Calculated properties

ε-Cu3Sn [Cmcm]
functional: BEEF-vdW
energy of formation: 0.01 eV/atom
experiment: Cu3Sn (phase not stated): formation enthalpy -0.087 eV/atom (298 K)